Computed values

Within r2SCAN, fcc Rh Σ11 (113)[1-10] symmetric tilt grain boundary containing W solute (substitutional at a Rh site 1.3 Å from the GB plane, one solute per 0.84 nm²) (remark: this method missed its lab check) is found to have a segregation energy ΔE_seg from a bulk Rh substitutional site (negative if bound) of 0.01 eV.